Calculated properties

| Formula | Space group | Method | Mean Bader effective charge QB of Ag [e] | Mean Bader effective charge QB of Sb [e] | Mean Bader effective charge QB of F [e] |
|---|---|---|---|---|---|
| Ag₃Sb₄F₂₄ | I4̄3d, no. 220 | r2SCAN meta-GGA | 1.11 | 3.40 | -0.71 |